NaCuC2 (P4/mmm), -1% uniaxial strain along [100] | GGA-PBEsol | energy difference ΔE with respect to the unstrained lattice 0.198 meV atom⁻¹ | stress along the uniaxial loading direction (positive for tension) -0.377 GPa
Cu₂HgSiSeTe₃ (Cm), -3.6% [100] uniaxial strain | PET-OMAD-S (machine-learned potential) | energy difference ΔE with respect to the unstrained lattice 5.412 meV atom⁻¹ | stress along the uniaxial loading direction (positive for tension) -1.890 GPa
indium gallium arsenide InGa₅As₆ (P31m), +3% [112̄0] uniaxial strain, lateral dimensions fixed | r2SCAN meta-GGA | energy difference ΔE with respect to the unstrained lattice 8.365 meV atom⁻¹ | stress along the uniaxial loading direction (positive for tension) 3.691 GPa
Ba4Se3Te (I4/mmm), +1% uniaxial strain along [110] | PET-MAD-S 1.6+D3(BJ) (machine-learned potential) | energy difference ΔE with respect to the unstrained lattice 0.643 meV atom⁻¹ | stress along the uniaxial loading direction (positive for tension) 0.520 GPa
zincblende indium phosphide (F4̄3m), (110)-plane biaxial strain: -1.5% | r2SCAN meta-GGA | energy difference ΔE with respect to the unstrained lattice 5.008 meV atom⁻¹ | average of the two in-plane principal stresses (tension taken as positive) -2.070 GPa
RbPBr₆ (C2/m), +3% biaxial strain parallel to (001), zero out-of-plane strain | GGA-PBEsol | energy difference ΔE with respect to the unstrained lattice 2.193 meV atom⁻¹ | average of the two in-plane principal stresses (tension taken as positive) 0.351 GPa
B₃P₂Sb (P3m1), (0001)-plane biaxial strain: -1.5% | AM05 | energy difference ΔE with respect to the unstrained lattice 7.155 meV atom⁻¹ | average of the two in-plane principal stresses (tension taken as positive) -5.698 GPa
cesium actinium fluoride CsAcF₄ (P4/mmm), +3% [001] uniaxial strain, lateral dimensions fixed | rSCAN | energy difference ΔE with respect to the unstrained lattice 3.524 meV atom⁻¹ | stress along the uniaxial loading direction (positive for tension) 2.213 GPa
Heusler HfPd₂Sn (Fm3̄m), (001)-plane biaxial strain: +1.6% | SevenNet-l3i5 (machine-learned potential) | energy difference ΔE with respect to the unstrained lattice -0.535 meV atom⁻¹ | average of the two in-plane principal stresses (tension taken as positive) -0.238 GPa
thallium lead sulfide Tl₂Pb₂S₃ (C2/m), +2% biaxial strain parallel to (001), zero out-of-plane strain | rVV10 | energy difference ΔE with respect to the unstrained lattice 6.018 meV atom⁻¹ | average of the two in-plane principal stresses (tension taken as positive) 1.562 GPa
In2Al2N3P (Cm), +0.5% uniaxial strain along [001] | r2SCAN meta-GGA | energy difference ΔE with respect to the unstrained lattice 0.201 meV atom⁻¹ | stress along the uniaxial loading direction (positive for tension) 0.850 GPa
RaMgPH (P3m1), (0001)-plane biaxial strain: -1% | rVV10+SOC | energy difference ΔE with respect to the unstrained lattice 1.477 meV atom⁻¹ | average of the two in-plane principal stresses (tension taken as positive) -1.067 GPa
wurtzite magnesium telluride, +4.5% shear deformation between [112̄0] and [11̄00] | r²SCAN+D3(BJ)-ATM | energy difference ΔE with respect to the unstrained lattice 2.663 meV atom⁻¹ | τ 0.569 GPa
Sc₂S₃ (scandium(III) sulfide) (C2/m), -2.25% [010] uniaxial strain, lateral dimensions fixed | r2SCAN meta-GGA | energy difference ΔE with respect to the unstrained lattice 4.967 meV atom⁻¹ | stress along the uniaxial loading direction (positive for tension) -3.375 GPa
AlSiCN (P3m1), -2.4% [112̄0] uniaxial strain | r2SCAN meta-GGA | energy difference ΔE with respect to the unstrained lattice 8.565 meV atom⁻¹ | stress along the uniaxial loading direction (positive for tension) -11.02 GPa
Ba₂GeO₄ (barium orthogermanate) (I4/mmm), +1% [001] uniaxial strain | GGA-PBEsol | energy difference ΔE with respect to the unstrained lattice 0.613 meV atom⁻¹ | stress along the uniaxial loading direction (positive for tension) 1.318 GPa
InGa4P4Sb (R3m), +2.25% shear strain between [11-20] and [1-100] | PET-MAD-S 1.6 (machine-learned potential) | energy difference ΔE with respect to the unstrained lattice 1.514 meV atom⁻¹ | τ 0.943 GPa
francium cadmium chloride FrCdCl₃ (Pm3̄m), +1.5% shear deformation between [110] and [001] | GGA-PBEsol | energy difference ΔE with respect to the unstrained lattice 0.279 meV atom⁻¹ | τ 0.215 GPa
ordered Sn₀.₅Si₀.₅O₂ (I4̄), (001)-plane biaxial strain: +4.5% | GAM | energy difference ΔE with respect to the unstrained lattice 5.783 meV atom⁻¹ | average of the two in-plane principal stresses (tension taken as positive) 1.368 GPa
wurtzite AlN (P63mc), +0.75% shear strain between [0001] and [1-100] | WC | energy difference ΔE with respect to the unstrained lattice 0.206 meV atom⁻¹ | τ 0.830 GPa
In2Ga2N3As (Pmm2), +2.4% biaxial strain in the (010) plane | GFN1-xTB (tight binding) | energy difference ΔE with respect to the unstrained lattice 8.166 meV atom⁻¹ | average of the two in-plane principal stresses (tension taken as positive) 3.131 GPa
HfSnS4 (P3m1), -1.5% biaxial strain in the (0001) plane | rev-vdW-DF2 | energy difference ΔE with respect to the unstrained lattice 5.216 meV atom⁻¹ | average of the two in-plane principal stresses (tension taken as positive) -2.455 GPa
L10 AuCu, -0.8% [001] uniaxial strain | GGA-PBEsol (remark: doubtful: the k-mesh, or the interpolation on it, may be too coarse) | energy difference ΔE with respect to the unstrained lattice 0.405 meV atom⁻¹ | stress along the uniaxial loading direction (positive for tension) -0.733 GPa
S (sulfur) (C222₁), (001)-plane biaxial strain: -1.5% | rev-vdW-DF2 | energy difference ΔE with respect to the unstrained lattice 1.522 meV atom⁻¹ | average of the two in-plane principal stresses (tension taken as positive) -0.449 GPa